{"compound": "BaSr2O3", "space_group": "Immm", "method": "r2SCAN", "remark": "doubtful", "reciprocal of the direction-averaged inverse hole effective mass [mₑ]": 0.958}
{"compound": "ordered In0.5Ga0.5S0.25Se0.75", "space_group": "Pm", "method": "rev-vdW-DF2", "reciprocal of the direction-averaged inverse hole effective mass [mₑ]": 0.169}